{"formula": "stannite CdAg2GeSe4", "case": "(001) face, a half-occupied layer of Ag termination above 2 Se, from the bulk band edges", "xc": "hybrid DFT (HSE06)", "ionization potential [eV]": 5.4}
{"formula": "trirutile Cr2TeO6", "case": "(001) face, a half-occupied layer of TeO2 termination above CrO2, from the bulk band edges", "xc": "hybrid DFT (HSE06)", "ionization potential [eV]": 7.2}
{"formula": "Sr3AlSb3", "sg": "Cmce", "case": "(100) surface, ending in 2 Sr over 2 Sb, from the bulk band edges", "xc": "r²SCAN+rVV10", "ionization potential [eV]": 3.8}
{"formula": "ZnBaPF", "sg": "P4/nmm", "case": "(102) face, ZnF termination above Ba, from the bulk band edges", "xc": "DFT (r2SCAN)", "ionization potential [eV]": 3.6}
{"formula": "rubidium trisulfide (Rb2S3)", "sg": "Cmc2_1", "case": "(010) face, S termination above 2 S, from the bulk band edges", "xc": "hybrid DFT (HSE06)", "ionization potential [eV]": 5.2}
{"formula": "InZnPS", "sg": "R3m", "case": "(11-20) face, InZnPS termination above InZnPS, from the bulk band edges", "xc": "hybrid DFT (HSE06)", "ionization potential [eV]": 5.7}
{"formula": "C4H8CuN4O8", "sg": "C2/c", "case": "(110) face, O termination above H, from the bulk band edges", "xc": "r²SCAN+rVV10", "ionization potential [eV]": 6.8}
{"formula": "chalcopyrite zinc silicon phosphide", "sg": "I-42d", "case": "(101) face, a half-occupied layer of P termination above Zn, from the bulk band edges", "xc": "DFT (r2SCAN)", "ionization potential [eV]": 5.2}
{"formula": "Y2(CN2)3", "sg": "C2/m", "case": "(010) surface, ending in Y2(CN2)3 over Y2(CN2)3, from the bulk band edges", "xc": "DFT (r2SCAN)", "ionization potential [eV]": 5.5}
{"formula": "SnMnCs2Te4", "sg": "Fddd", "case": "(011) face, Cs termination above Te, from the bulk band edges", "xc": "hybrid DFT (HSE06)", "ionization potential [eV]": 4.4}
{"formula": "V3AsTe3", "sg": "P6_3/m", "case": "(10-10) face, Te termination above V, from the bulk band edges", "xc": "DFT (r2SCAN)", "ionization potential [eV]": 5.4}
{"formula": "barium hydroxide iodide (Ba(OH)I)", "sg": "Pnma", "case": "(001) face, I termination above H, from the bulk band edges", "xc": "r²SCAN+rVV10", "ionization potential [eV]": 6.3}
{"formula": "kukharenkoite-(La) (Ba2LaC3O9F)", "case": "(001) face, BaF termination above 2 O, from the bulk band edges", "xc": "hybrid DFT (HSE06)", "ionization potential [eV]": 5.7}
{"formula": "ScY7O12", "sg": "C2/c", "case": "(001) face, YO2 termination above YScO2, from the bulk band edges", "xc": "DFT (r2SCAN)", "ionization potential [eV]": 5.4}
{"formula": "MgAl2O4 spinel", "sg": "Fd-3m", "case": "(110) surface, ending in half a plane of Al over O, from the bulk band edges", "xc": "DFT (r2SCAN)", "ionization potential [eV]": 7.3}
{"formula": "Mn3Sb4N4H10O2S8", "sg": "P-1", "case": "(010) face, Mn termination above HS, from the bulk band edges", "xc": "hybrid DFT (HSE06)", "ionization potential [eV]": 5.8}
{"formula": "Cr2FeSe4", "sg": "C2/m", "case": "(110) face, Se termination above Cr, from the bulk band edges", "xc": "DFT (r2SCAN)", "ionization potential [eV]": 5.4}
{"formula": "barite-type barium tetrafluoroberyllate", "case": "(210) face, F termination above F and BaBeF, from the bulk band edges", "xc": "hybrid DFT (HSE06)", "ionization potential [eV]": 10.6}
{"formula": "VNbO5", "sg": "Pnma", "case": "(011) face, O termination above a half-occupied layer of O and V, from the bulk band edges", "xc": "hybrid DFT (HSE06)", "ionization potential [eV]": 10.0}
{"formula": "LaY7O12", "sg": "C2/c", "case": "(001) surface, ending in Y4O6 over O, from the bulk band edges", "xc": "DFT (r2SCAN)", "ionization potential [eV]": 5.1}
{"formula": "51R-silicon carbide", "case": "(01-12) face, a half-occupied layer of Si2C2 termination above SiC (out of Si3C3), Si4C4 (out of Si5C5), Si3C2 (out of Si3C3) and Si2C2, from the bulk band edges", "xc": "hybrid DFT (HSE06)", "ionization potential [eV]": 6.2, "measured": "SiC (phase not stated): ionisation energy = 6.5 eV (approximate value)"}
{"formula": "Sr3Te2S", "sg": "P-3m1", "case": "(10-11) surface, ending in half a plane of S over Sr, from the bulk band edges", "xc": "r²SCAN+rVV10", "ionization potential [eV]": 4.8}
{"formula": "ordered Sn0.25Ge0.75Te", "sg": "Pmn2_1", "case": "(010) face, Ge termination above SnTe4, from the bulk band edges", "xc": "hybrid DFT (HSE06)", "ionization potential [eV]": 4.3}
{"formula": "SnCd2As4", "sg": "Pnma", "case": "(001) face, 2 As termination above 2 Cd, from the bulk band edges", "xc": "hybrid DFT (HSE06)", "ionization potential [eV]": 4.9}